According to r2SCAN, BaCu3Ga2 [Cmcm] has a resistivity × MFP, worst axis of 25.5 ×10⁻¹⁶ Ω m².